{"formula": "m-Hf0.5Zr0.5O2 (001) slab in vacuum (P21/c, 6 cation layers)", "case": "Hf and Zr on alternating planes, each surface covered with 2 NH3 per 27 Å² cell", "xc": "HSE06 on r2SCAN+rVV10 geometries", "remark": "this method missed its lab check; sensitive to the arrangement of H; the k-mesh can miss a band edge", "depth of the bulk valence band maximum below the higher of the two surface vacuum levels [eV]": 5.34, "ionisation energy from the bulk band edge (face with the lower vacuum level) [eV]": 5.17}